DFT results

## tungsten dioxydibromide in Cc
r2SCAN+rVV10 results
net magnetic moment μ: 0.00 μB per atom

## Ta2ZnC in P63/mmc
r²SCAN results
electrical resistivity of a square nanowire 8 nm wide at 300 K (r2SCAN): 54.4 μΩ·cm